compound; symmetry; system; method; remark; result
the reaction Rh(acac)(CO)2* → Rh(CH3C(O)CC(CH3)O)(CO)2* + H* on Al/Rh-terminated RhAl(110); -; acac: acetylacetonate; optB88-vdW//rev-vdW-DF2; this method puts whole depositions too far uphill; reaction energy for separately adsorbed reactants and products -0.42 eV
antipolar Pbca phase of Hf0.5Zr0.5O2 with 6.25% Ti substitution on the cation sublattice; -; Hf15Zr15Ti2O64 SQS supercell, one configuration, matched to the polar phase's (001) plane at -1% biaxial strain, own lowest-energy orientation; r2SCAN+rVV10; -; "effective CN of Ti 6.4; d_mean(Ti), bond length 2.039 Å; effective CN of Hf 6.9; d_mean(Hf), bond length 2.128 Å; effective CN of Zr 6.8; d_mean(Zr), bond length 2.140 Å"
amorphous InZnO_x (In/Zn = 5/1); -; "O atom (bonded to 3 In and 1 Zn; 3.91 Å from the defect) at interstitial H (charge -1; as H on metal; nearest metals In at 1.9 Å, In at 2.0 Å, In at 2.2 Å, In at 3.2 Å and Zn at 3.3 Å)"; LAK on r2SCAN geometries; "such values missed their lab check; a learned potential made the glass; usually not the lowest form at this charge"; electric quadrupole coupling constant C_Q of the O-17 nucleus 5.03 MHz
SiH4 on clean RuAl(110); -; coverage 1.00 per nm², reacted: split into SiH2 (on Ru) and 2 × H (on Ru), 2 Si-H bonds opened; r2SCAN+rVV10; -; "minimum Si-Ru distance between adsorbate Si and surface Ru 2.39 Å; minimum H-Ru distance between adsorbate H and surface Ru 1.77 Å"
one Na atom on free-standing monolayer graphene with a V2 defect singly H-terminated at all 4 rim sites; -; at the saddle point for penetration through the sheet; r2SCAN+rVV10; -; "absolute out-of-plane displacement from the sheet mid-plane 0.00 Å; net Bader charge of Na 0.84 e; shortest Na-H distance 1.96 Å; shortest Na-C distance 2.25 Å; ΔE_def(sheet) 1.65 eV"
reaction of [Al(H2O)6]³⁺ with C6H5O⁻ in water to give [Al(C6H5O)(H2O)5]²⁺ and H2O; -; ligand, in any protonation state: phenolate; PBE0-D3(BJ)/SMD//B3LYP-D4 with no outer waters; "the same calculation in ωB97M-V/SMD missed its lab check; the method's mean absolute error on like measurements is 8.8 log units"; log K for binding at 25 °C 16.3
3C-SiC; F-43m, cubic; arsenic incorporated on the carbon sublattice (AsC), defect charge +1, carrier-phonon scattering not included; HSE06 (partly with r2SCAN force constants) + T-matrix and Boltzmann transport; "the same calculation in r2SCAN missed its lab check on dopants that give free carriers; the defect's scattering is probably a little low; may not be converged in the phonon mesh"; "κph (T = 300 K, n_def = 1 × 10¹⁷ cm⁻³) 538 W/(m K); phonon thermal conductivity at 300 K and a defect density of 1 × 10¹⁸ cm⁻³ 514 W/(m K); κph (T = 300 K, n_def = 1 × 10¹⁹ cm⁻³) 412 W/(m K); lattice thermal conductivity κL (300 K, 1e20 defects/cm³) 228 W/(m K)"
perovskite cell of 8 CaTiO3 units with co-substitution of 1 Ti by Mg and 2 Ca by La; -; most favorable arrangement found, cell and ions relaxed, space group P1, referred to pseudo-cubic axes a ≤ b ≤ c; LDA; "not checked against measurements; the perovskite cell's tilts and polarity may come from its cation order; functionals disagree on how polar it is; includes local shifts around the defects"; "polar displacement parallel to a averaged over titanium sites 0.002 Å; polar displacement parallel to b averaged over titanium sites 0.024 Å; average c-axis polar displacement of titanium atoms 0.002 Å"
MoOBr2* → MoBr2* + O* on Mo(111); -; -; RPBE//rev-vdW-DF2; this method puts whole depositions too far uphill; reaction energy for separately adsorbed reactants and products 0.03 eV
gaseous Mo(O2CH)2; -; name: bis(formato)molybdenum; ωB97M-V//ωB97X-D3(BJ); not checked against measurements; "vertical ionization potential 8.52 eV; IP_ad 7.93 eV; EA_vert 0.41 eV"
InGaZnO4 (amorphous); -; "H atom (neighbours Ga at 1.55 Å (which has 3 O); nearest O at 2.72 and 2.81 Å) at interstitial H (charge -1; as H on metal; nearest metals Ga at 1.6 Å, Zn at 2.9 Å, Ga at 3.2 Å, In at 3.2 Å and Ga at 3.3 Å)"; LAK on r2SCAN geometries; "such values missed their lab check, which had only other elements; a learned potential made the glass; usually not the lowest form at this charge"; "quadrupolar coupling C_Q(²H) 0.080 MHz; EFG asymmetry parameter η 0.04"
Pt/a-HfO2/Pt junction with (111)-oriented electrodes; -; "Pt atom (bonded to 12 Pt at 2.74 to 2.83 Å; 4.6 Å into the electrode from the electrode's outer plane) in a stack"; r2SCAN ΔSCF; "atoms' shifts narrowly missed their lab check; one small model of the interface; the stack has a lower, rebuilt form"; Pt 4f BE shift vs. the electrode-interior average 0.01 eV
NH on fluorinated m-HfO2(-111), surface F density 18.3 × 10¹⁴ cm⁻²; -; not dissociated, surface concentration 0.76E14 cm-2; rev-vdW-DF2//r2SCAN+rVV10; "not checked against measurements; the surface is metastable, as it has a lower form; a bond of the surface opens"; adsorption energy (negative if bound) -1.89 eV
amorphous In-Ga-Zn oxide (In:Ga:Zn = 2:1:3); -; "Zn atom (neighbours O at 1.90, 1.98 and 1.98 Å; H at 1.76 Å; nearest metal Zn at 2.99 Å; 1.76 Å from the defect) at an O vacancy holding one H (charge -1; as H on metal; the missing O was bonded to 2 In and 2 Zn; nearest metals Zn at 1.9 Å, In at 1.9 Å, Zn at 2.3 Å, In at 2.6 Å and Zn at 3.7 Å)"; r²SCAN; "such values missed their lab check; a learned potential made the glass; it may ionize in a larger cell; metals trap two of the electrons, and in HSE06 such forms are almost never as stable as charge +1"; "⁶⁷Zn quadrupolar coupling constant C_Q 24.1 MHz; EFG asymmetry parameter η 0.81"
amorphous SiO2 film surface with an areal OH density of 4.1/nm²; -; "reaction O-[C6H12BO2]* + MoCl5 → O-MoCl4* + [C6H12BO2]Cl at a full inhibitor layer of pinacolborane (bound by HBpin + H* → BC6H12O2* + H2; 2.8 per nm²), less one molecule per cell,, supercell area 1.45 nm², p_gas = 10 Pa"; transition-state theory on optB88-vdW//r2SCAN+rVV10; "not checked against measurements; one patch of a glass that a learned potential made; the slab has a lower form; with estimated vibrations"; "log10(net TOF / s⁻¹) at 250 °C, without competing reactions -9.7; log10(net TOF / s⁻¹) at 400 °C, without competing reactions -7.7; log10(net TOF / s⁻¹) at 550 °C, without competing reactions -6.4"
ordered Hf0.5Zr0.5O2; Pc, monoclinic; hydrogen-silicon pair (H_i–Si_Hf), polar orthorhombic phase, Hf and Zr in alternate (001) planes, charge -1, C1 symmetry, local vibrational mode: the highest of 6, mainly a stretch of Si-H; HSE06 at r2SCAN's lattice; -; harmonic vibrational frequency 2719 cm^-1